## triclinic MgGe2O5 (P-1, no. 2)
r2SCAN results
ρ_calc: 5.116 g cm⁻³
average nearest-neighbor distance: 1.817 Å
lattice constant a: 5.078 Å
lattice parameter b: 5.496 Å
lattice constant c: 6.729 Å
average of the 7 shortest interatomic distances from the Mg site: 2.234 Å

## monoclinic ScAsS2 (C2/c, no. 15)
r2SCAN results
ρ_calc: 3.456 g cm⁻³
average nearest-neighbor distance: 2.509 Å
lattice constant a: 15.82 Å
lattice parameter b: 3.628 Å
lattice constant c: 6.217 Å
β (conventional cell): 97.68 °

## trigonal TiHf2SiC4 (P3m1, no. 156), P3m1 order with 30% unlike pairs
HSE06 results
ρ_calc: 7.309 g cm⁻³
average nearest-neighbor distance: 2.011 Å
lattice constant a: 3.403 Å
lattice constant c: 21.79 Å

## tetragonal Sn3Cd2CuO6 (P4mm, no. 99)
r2SCAN+rVV10 results
ρ_calc: 6.363 g cm⁻³
average nearest-neighbor distance: 2.142 Å
lattice constant a: 3.867 Å
lattice constant c: 12.93 Å
average of the 4 shortest interatomic distances from the Cu site: 1.947 Å

## B20 CoGe, -3.6% biaxial strain in the (001) plane
r2SCAN results
ρ_calc: 9.404 g cm⁻³
average nearest-neighbor distance: 2.316 Å
shortest Ge–X distance (X in the first shell): 2.316 Å
longest Ge–neighbour distance in the first coordination sphere: 2.857 Å
ε_⊥ (normal to the (001) plane): 4.169 %
lab value: unstrained CoGe (Ni3Sn4 type, C2/m): density 8.24 g/cm³ (pycnometric)

## triclinic C6H12Te2 (P-1, no. 2)
r2SCAN+D3(BJ) results
ρ_calc: 2.450 g cm⁻³
average nearest-neighbor distance: 1.207 Å
lattice constant a: 4.443 Å
lattice parameter b: 8.407 Å
lattice constant c: 12.51 Å
average Te-site bond length (first coordination sphere): 2.073 Å

## NbCrPt6 (P-6m2)
r2SCAN results
ρ_calc: 17.84 g cm⁻³
lattice constant c: 4.560 Å
average of the 12 shortest interatomic distances from the Nb site: 2.786 Å

## orthorhombic Ag2U (Cmcm, no. 63)
PBEsol results
ρ_calc: 12.03 g cm⁻³
average nearest-neighbor distance: 2.829 Å
lattice constant a: 4.445 Å
lattice parameter b: 10.43 Å
lattice constant c: 5.406 Å
average Ag-site bond length (first coordination sphere): 2.950 Å

## tetragonal Ru3Nb (I4/mmm, no. 139)
r2SCAN results
ρ_calc: 11.27 g cm⁻³
average nearest-neighbor distance: 2.730 Å
lattice constant a: 3.861 Å
lattice constant c: 7.835 Å
average of the 12 shortest interatomic distances from the Ru site: 2.743 Å

## trigonal Al2NbHf5C4 (P3m1, no. 156)
PBEsol results
ρ_calc: 10.28 g cm⁻³
average nearest-neighbor distance: 2.343 Å
lattice constant a: 3.237 Å
lattice constant c: 19.36 Å
average Hf-site bond length (first coordination sphere): 2.271 Å

## AgCdSbS4 (I-4)
r2SCAN results
ρ_calc: 4.164 g cm⁻³
average nearest-neighbor distance: 2.414 Å
lattice constant a: 6.003 Å
lattice constant c: 10.41 Å
average of the 4 shortest interatomic distances from the Sb site: 2.360 Å

## monoclinic TiMg2SiN4 (Pm, no. 6)
HSE06 results
ρ_calc: 3.287 g cm⁻³
average nearest-neighbor distance: 1.866 Å

## orthorhombic SnHfBa2S6 (Pmn21, no. 31)
r2SCAN results
ρ_calc: 4.915 g cm⁻³
average nearest-neighbor distance: 2.647 Å
lattice constant a: 6.987 Å
lattice parameter b: 6.306 Å
lattice constant c: 11.72 Å
average of the 6 shortest interatomic distances from the Hf site: 2.552 Å

## Nb4Ru5Al (P4/mmm)
r2SCAN results
ρ_calc: 9.796 g cm⁻³
average nearest-neighbor distance: 2.693 Å
lattice constant a: 3.079 Å
lattice constant c: 16.16 Å
average of the 12 shortest interatomic distances from the Nb site: 2.846 Å

## triclinic Al4Cd4CaSrN8 (P1, no. 1)
PBEsol results
ρ_calc: 5.479 g cm⁻³
average nearest-neighbor distance: 2.033 Å
lattice constant a: 6.245 Å
lattice parameter b: 6.263 Å
lattice constant c: 6.649 Å
average of the 4 shortest interatomic distances from the Cd site: 2.298 Å

## InSbS2 (P4/mmm)
r2SCAN results
ρ_calc: 5.367 g cm⁻³
average nearest-neighbor distance: 2.800 Å
lattice constant a: 4.076 Å
lattice constant c: 5.600 Å
average of the 6 shortest interatomic distances from the S site: 2.855 Å

## Cu4CdHgI8 (Amm2)
HSE06 results
ρ_calc: 5.471 g cm⁻³
average nearest-neighbor distance: 2.670 Å
lattice constant a: 8.732 Å
lattice parameter b: 8.732 Å
lattice constant c: 12.60 Å
average of the 3 shortest interatomic distances from the I site: 2.706 Å

## orthorhombic SnSr2Sb2 (Immm, no. 71)
r2SCAN results
ρ_calc: 5.435 g cm⁻³
average nearest-neighbor distance: 3.232 Å
lattice constant a: 4.602 Å
lattice parameter b: 7.413 Å
lattice constant c: 9.626 Å
average of the 9 shortest interatomic distances from the Sb site: 3.358 Å

## trigonal Sr3In3Ge2TaO14 (P321, no. 150)
HSE06 results
ρ_calc: 5.602 g cm⁻³
average nearest-neighbor distance: 1.958 Å
lattice constant a: 8.605 Å
lattice constant c: 5.350 Å
average of the 4 shortest interatomic distances from the In site: 2.055 Å

## monoclinic Mo2TiS3Se3 (Cm, no. 8)
r2SCAN+D3(BJ) results
ρ_calc: 5.412 g cm⁻³
average nearest-neighbor distance: 2.448 Å
lattice constant a: 12.70 Å
lattice parameter b: 3.280 Å
lattice constant c: 9.844 Å
β (conventional cell): 121.0 °

## rhombohedral ordered Hg0.25Cd0.75Te (R3m, no. 160)
HSE06 results
ρ_calc: 6.157 g cm⁻³
average nearest-neighbor distance: 2.841 Å
lattice constant a: 4.642 Å
lattice constant c: 45.45 Å
average of the 4 shortest interatomic distances from the Te site: 2.842 Å

## Sn2Zn2SeTe3 (I4/mmm)
r2SCAN results
ρ_calc: 6.445 g cm⁻³
average nearest-neighbor distance: 2.924 Å
lattice constant a: 5.935 Å
lattice constant c: 12.14 Å
average of the 6 shortest interatomic distances from the Zn site: 2.994 Å

## monoclinic Pb2CaTe3 (C2/m, no. 12)
HSE06 results
ρ_calc: 6.795 g cm⁻³
average nearest-neighbor distance: 3.219 Å
lattice constant a: 7.939 Å
lattice parameter b: 13.74 Å
lattice constant c: 7.953 Å
β (conventional cell): 109.4 °

## trigonal Cd3S2Te (P-3m1, no. 164)
r2SCAN results
ρ_calc: 6.420 g cm⁻³
average nearest-neighbor distance: 2.810 Å
lattice constant a: 3.996 Å
lattice constant c: 19.79 Å
average of the 6 shortest interatomic distances from the Cd site: 2.839 Å

## Pb2Se3 (C2/c)
PBEsol results
ρ_calc: 8.010 g cm⁻³
average nearest-neighbor distance: 2.759 Å
lattice constant a: 9.925 Å
lattice parameter b: 6.457 Å
lattice constant c: 8.984 Å
β (conventional cell): 110.3 °

## rhombohedral Sn4Au2Pd (R-3m, no. 166)
r2SCAN results
ρ_calc: 10.06 g cm⁻³
average nearest-neighbor distance: 2.768 Å
lattice constant a: 4.435 Å
lattice constant c: 28.35 Å
average Sn-site bond length (first coordination sphere): 2.945 Å

## tetragonal Pt3ScGe (P4mm, no. 99)
r2SCAN results
ρ_calc: 12.87 g cm⁻³
average nearest-neighbor distance: 2.492 Å
lattice constant a: 3.925 Å
lattice constant c: 5.886 Å
average of the 12 shortest interatomic distances from the Sc site: 3.073 Å

## Zn2SnSiO6 (R3)
HSE06 results
ρ_calc: 6.348 g cm⁻³
average nearest-neighbor distance: 1.861 Å
lattice constant a: 5.055 Å
lattice constant c: 13.25 Å
average of the 6 shortest interatomic distances from the Sn site: 2.062 Å

## rhombohedral Ta8Te3 (R-3m, no. 166)
r2SCAN+rVV10 results
ρ_calc: 14.05 g cm⁻³
average nearest-neighbor distance: 2.840 Å
lattice constant a: 3.245 Å
lattice constant c: 71.15 Å
average Ta-site bond length (first coordination sphere): 2.844 Å

## rhombohedral GeI3 (R-3, no. 148)
HSE06+D3 results
ρ_calc: 4.035 g cm⁻³
average nearest-neighbor distance: 2.500 Å
lattice constant a: 7.424 Å
lattice constant c: 23.45 Å
average of the 4 shortest interatomic distances from the Ge site: 2.500 Å

## trigonal CaH2S2 (P-3m1, no. 164)
r2SCAN+rVV10 results
ρ_calc: 1.858 g cm⁻³
average nearest-neighbor distance: 1.643 Å
lattice constant a: 4.339 Å
lattice constant c: 5.821 Å
average of the 6 shortest interatomic distances from the Ca site: 2.841 Å

## trigonal ordered Cd0.5Zn0.5Se (P3m1, no. 156)
r2SCAN results
ρ_calc: 5.401 g cm⁻³
average nearest-neighbor distance: 2.516 Å
lattice constant a: 4.158 Å
lattice constant c: 27.58 Å
average of the 4 shortest interatomic distances from the Se site: 2.562 Å